First-principles data

At the r2SCAN+rVV10 level, Hf(NMe2)4 adsorbed on hydroxylated wurtzite ZnO(0001), with 5.6 bridging OH per nm² (coverage 0.92 × 10¹⁴ cm⁻², molecular state) (remark: the slab has an unscreened polarization field; a bond of the surface opens) shows a shortest bond length between an Hf atom of the adsorbate and an O atom of the surface of 2.21 Å, a shortest bond length between an N atom of the adsorbate and an Zn atom of the surface of 2.07 Å, a largest change in hafnium-nitrogen bond length on adsorption of 0.213 Å, a largest change in carbon-nitrogen bond length on adsorption of 0.025 Å and a largest change in carbon-hydrogen bond length on adsorption of -0.012 Å.
At the r2SCAN meta-GGA level, an O atom (bonded to 3 Ga; 3.19 Å from the defect) at an O vacancy holding two H (charge +2; as one H on metal and a hydroxyl; the missing O was bonded to 2 Ga and 1 Zn; nearest metals Ga at 1.7 Å, Ga at 2.1 Å, Zn at 2.2 Å, Zn at 3.3 Å and Zn at 3.5 Å) in amorphous GaZnO_x (Ga/Zn = 1/1) (remark: not checked against measurements; a learned potential made the glass; without the cell's charged background, about 0.2 eV higher per unit of positive charge; with the core hole its sign may differ) shows a ΔE_B(O 1s, initial state) with respect to the pristine-film O average of 0.22 eV and a change in the atom's initial-state O 1s binding energy on introducing the defect of -0.04 eV.